Within PET-OMAD-S (machine-learned potential), AlCdRbBr6 (P312) is found to have a bulk modulus B of 16 GPa.